Ga3InMg2O8 (R-3m, rhombohedral)
functional: DFT-PBEsol
remark: doubtful: it includes the strain energy of another functional's geometry
E_mix (ref. MgGa2O4 and MgIn2O4, both Fd-3m): 22.61 meV/atom